First-principles data

| formula | system | method | remark | result |
|---|---|---|---|---|
| indium gallium oxide (amorphous, 1 In per 1 Ga) | In atom (bonded to 6 O; 3.78 Å from the defect) at an O vacancy (charge +2; the missing O was bonded to 2 In and 1 Ga; nearest metals In at 2.1 Å, Ga at 2.5 Å, In at 2.6 Å, In at 3.2 Å and In at 3.3 Å) | LAK on r²SCAN geometries | such values missed their lab check, which had only other elements; a learned potential made the glass; includes a lasting rearrangement of the glass | quadrupole coupling C_Q of ¹¹⁵In 180 MHz |
| amorphous In-Ga-Zn oxide (In:Ga:Zn = 4:1:1) | In atom (bonded to 6 O; 3.90 Å from the defect) at interstitial H (charge -1; as H on metal; nearest metals In at 1.7 Å, In at 2.1 Å, In at 3.1 Å, Ga at 3.2 Å and Ga at 3.4 Å) | DFT (r2SCAN) | such values missed their lab check, which had only other elements; a learned potential made the glass; usually not the lowest form at this charge; the sign means little, as η is near 1 | quadrupole coupling C_Q of ¹¹⁵In 189 MHz; field-gradient asymmetry η 0.99 |